HfZr4O10 in I4/m, no. 87
functional: r²SCAN
me*: 0.90 m_0

ZrSiO4 in F-43m
functional: PBE
me*: 0.67 m_0

Ca2ZnO2Cl2 in I4/mmm, no. 139, at 10 GPa
functional: PBEsol
me*: 0.60 m_0

ZnSnO2 in P4mm, no. 99, at 4 GPa
functional: r2SCAN+rVV10
me*: 0.43 m_0

ScAl3O6 in Cm, no. 8, +3.6% biaxial strain in the (100) plane, other dimensions held
functional: vdW-DF-cx
me*: 0.81 m_0

SnSiO4 in P63, no. 173
functional: LDA+U
me*: 0.86 m_0

silica in Cc, no. 9, -2.4% uniaxial strain along [010]
functional: PBEsol
me*: 0.55 m_0
observed: SiO2 (amorphous): electron mass = 0.5 m_e (film, tunnelling effective mass, thermally grown thin oxide, Fowler-Nordheim tunnelling)

YTaO4 in P-4m2
functional: LDA
remark: doubtful
me*: 0.64 m_0

LiScAs2O7 in C2, no. 5
functional: LDA
me*: 0.58 m_0

AgNbCl6, atomically thin sheet, on the lattice of NaNbCl6
functional: r²SCAN
me*: 1.86 m_0

SnPt2S6 in P-3m1, no. 164
functional: PBE
remark: doubtful: the gap is so narrow that the bands may be inverted
me*: 0.59 m_0

CdMnTe2 in Cm, no. 8, +1.5% shear strain between [100] and [010]
functional: PBEsol
remark: doubtful
me*: 1.21 m_0

2H-WSSe
functional: PBE+D3(BJ)
me*: 0.47 m_0

2H-MoTe2 in P63/mmc
functional: r2SCAN+rVV10
me*: 0.51 m_0

WMo3S8 in Imm2, no. 44, -1.2% biaxial strain in the (010) plane
functional: PBE+D3(BJ)
remark: doubtful
me*: 0.53 m_0

Cu2InAlO4 in C2/m, no. 12, +0.5% biaxial strain in the (001) plane
functional: PBEsol
me*: 0.52 m_0

AsAl2BN4 in Cm
functional: optB88-vdW
me*: 1.14 m_0

Mo2S3Te in Imm2, at 4 GPa
functional: PBE+D3(BJ)
remark: doubtful
me*: 0.60 m_0

WSeTe, atomically thin sheet
functional: r²SCAN
me*: 0.35 m_0

Mg3ZnTe4 in P-43m, no. 215, +1% biaxial strain in the (111) plane
functional: PBE
me*: 0.15 m_0

Li8HfO6 in R-3, no. 148
functional: PBE
remark: doubtful
me*: 1.57 m_0

SrCaTi2O6 in I-42m, -4.5% biaxial strain in the (001) plane
functional: PBEsol
remark: doubtful
me*: 1.00 m_0

KScZr2O6 in Amm2, no. 38
functional: PBE
me*: 1.65 m_0

Cs2CdSe2O6 in R-3m, no. 166, +0.75% biaxial strain in the (10-10) plane
functional: PBE
me*: 0.64 m_0

GaAl2As3 in Imm2, no. 44, -3.6% uniaxial strain along [100], other dimensions held
functional: LDA
remark: doubtful
me*: 0.31 m_0

Ga2Al2AsSb3 in R3m, no. 160, -2.25% uniaxial strain along [0001]
functional: mBJ
me*: 0.23 m_0

SnSi4Ge5 in Cm, no. 8
functional: LDA
me*: 0.27 m_0

Li2NbBiO6 in R-3, no. 148, -0.75% uniaxial strain along [0001]
functional: PBEsol
me*: 0.71 m_0

Al2AsPO8 in P222, no. 16
functional: PBE+D3(BJ)
me*: 0.67 m_0

Mg3N2O8 in P21/c, no. 14, +2% uniaxial strain along [001], other dimensions held
functional: PBE
me*: 0.50 m_0

SrAl2HfO6 in R32, no. 155
functional: mBJ
me*: 0.81 m_0

SrSnF4 in P4/nmm, no. 129
functional: rev-vdW-DF2
me*: 0.69 m_0